First-principles data

Compound; Space group; Functional; Remark; Formation energy [eV/atom]
cubic ordered Na0.125Li0.875F; Fm-3m; PBE+D3(BJ); doubtful: it includes the strain energy of another functional's geometry; -3.0